Crystal; Space group; Functional; Heat of formation [eV per atom]
Bi₂SeS₂; Pnma, no. 62; r2SCAN+rVV10; -0.44